Simulation summary

r2SCAN on HSE06 geometries predicts that a strontium-for-hafnium substitution in m-hafnium oxide (charge -1, spin 1/2, about C1 symmetry, nucleus: Hf with 7 O at 2.02 to 2.43 Å, 2.02 Å from the atom with the most spin) (remark: this charge is never the stable one; the isotropic part lacks core polarization) has a ¹⁷⁷Hf isotropic hyperfine parameter a_iso of -21.4 MHz and an axial part (A∥ − A_iso)/2 of the ¹⁷⁷Hf hyperfine tensor of -0.81 MHz.